compound; theory; remark; minimum adsorbate–surface C–Rh distance [Å]; minimum adsorbate–surface O–Rh distance [Å]; minimum adsorbate–surface Si–Rh distance [Å]; minimum adsorbate–surface H–Rh distance [Å]; largest C-C bond length inside the adsorbate [Å]; d_max(C-O) within the adsorbate [Å]
SiH₂OC(CH₃)(CHC(CH₃)(O)) adsorbed on the Rh(211) surface; rev-vdW-DF2; some starts fell apart, so it may be short-lived; 2.15; 2.00; 2.31; 1.66; 1.52; 1.45